{"compound": "half-Heusler CdLiAs", "system": "(110) surface plane, 6.7 Å thin film", "method": "PBEsol", "ionization energy [eV]": 4.4}
{"compound": "BaCsI3", "space_group": "Pnma", "system": "(010) surface plane, 10.5 Å thin film", "method": "PBEsol", "ionization energy [eV]": 5.8}
{"compound": "GaAl2In3P3As3", "space_group": "Cm", "system": "(010) surface plane, 18.4 Å thin film", "method": "MS2", "ionization energy [eV]": 5.4}
{"compound": "BiSbSeTe2", "space_group": "P2/m", "system": "sheet, 2 layers", "method": "HSE03", "ionization energy [eV]": 5.2}
{"compound": "In2AlN3", "system": "(100) film, about 10 Å thick (on the ordered crystal's own axes), with Sb for the outermost In", "method": "WC", "ionization energy [eV]": 4.9}
{"compound": "tin monosulfide", "space_group": "Pnma", "system": "(010) surface plane, 8.0 Å thin film", "method": "SCAN", "ionization energy [eV]": 5.1, "measured": "SnS (Pnma): ionisation energy = 4.71 eV (single crystal, 300 K, XPS)"}
{"compound": "ordered Cd0.5Hg0.5S", "space_group": "P3m1", "system": "(11-20) surface plane, 8.4 Å thin film", "method": "r2SCAN", "ionization energy [eV]": 6.2}
{"compound": "GaAlP2", "space_group": "P3m1", "system": "(11-20) surface, 7.8 Å film", "method": "PW91", "ionization energy [eV]": 5.7}